{"formula": "monoclinic Hf4CO", "sg": "P2/m, no. 10", "xc": "BLYP", "volume per atom [Å³/atom]": 16}
{"formula": "orthorhombic LiLu2O3H", "sg": "Immm, no. 71", "xc": "DFT-PBEsol", "vt (polycrystal) [km/s]": 3.356, "θD from elastic constants [K]": 520.1}
{"formula": "trigonal K2ThI6 (potassium thorium iodide)", "sg": "P-31m, no. 162", "xc": "HSE06+D3(BJ)", "elastic constant C33 [GPa]": 18.46, "elastic constant C44 [GPa]": 4.12, "ν (Hill average)": 0.337}
{"formula": "cubic intermetallic BaSrAgBi", "sg": "F-43m, no. 216", "case": "at p = 2 GPa", "xc": "GAM", "calculated band-gap energy [eV]": 0.0}
{"formula": "CrB-type YGe", "sg": "Cmcm, no. 63", "case": "uniaxial ε_[100] = -3.6%, ε⊥ = 0", "xc": "PET-OMat-S (machine-learned potential)", "total energy per atom referenced to zero strain [meV/atom]": 13.17, "applied uniaxial stress (σ > 0 for tension) [GPa]": -5.228}
{"formula": "InLaCuGa2", "sg": "I-4m2", "xc": "LAK", "calculated band-gap energy [eV]": 0.0}
{"formula": "triclinic Mg5ZnS2Se2Te2", "sg": "P1, no. 1", "xc": "DFT (LDA)", "electron band mass [m₀]": 0.18}
{"formula": "orthorhombic Mg2CdZn2O5 (magnesium cadmium zinc oxide)", "sg": "Imm2, no. 44", "xc": "PET-OMat-S (machine-learned potential)", "bulk modulus B0 [GPa]": 114}
{"formula": "monoclinic Ba2Y2O5 (barium yttrium oxide)", "sg": "C2/m, no. 12", "case": "-1.5% [100] uniaxial strain", "xc": "DFT-HSE06", "calculated band-gap energy [eV]": 4.3}
{"formula": "Pb2GeSn", "sg": "P3m1", "xc": "PET-OMat-S (machine-learned potential)", "lowest Γ-point phonon frequency excluding acoustic modes (imaginary reported as negative) [cm⁻¹]": 15.00}
{"formula": "MoPt2-type WPt2", "case": "+3% (001) biaxial strain", "xc": "r²SCAN+D3(BJ)-ATM", "volume per atom [Å³/atom]": 16}
{"formula": "rhombohedral InAlPAs", "sg": "R3m, no. 160", "xc": "N12", "volume per atom [Å³/atom]": 24}
{"formula": "tetragonal intermetallic TiCu2Co2", "sg": "I4/mmm, no. 139", "xc": "DFT-PBEsol", "formation enthalpy [eV/atom]": 0.0}
{"formula": "rhombohedral Au2InPdSb2 (gold indium palladium antimonide)", "sg": "R3m, no. 160", "xc": "DFT (LDA)", "calculated band-gap energy [eV]": 0.0}
{"formula": "monoclinic AgAu3TeSe", "sg": "Cm, no. 8", "xc": "HSE06+D3(BJ)", "calculated band-gap energy [eV]": 0.5}
{"formula": "FeNi3", "sg": "I4/mmm", "xc": "DFT (LDA)", "near-Fermi-level density of states (DOS, window half-width ≈ 0.2 eV) [states/eV per atom]": 1.059, "average band velocity magnitude at EF [10⁵ m/s]": 2.277, "spin polarisation near the Fermi level [%]": -64.97, "largest atomic spin magnetic moment [Bohr magnetons]": 2.671, "expt.": "FeNi3 (Pm-3m): ordered moment 3 μB (for Fe, ordered alloy, approximate value, neutron scattering)"}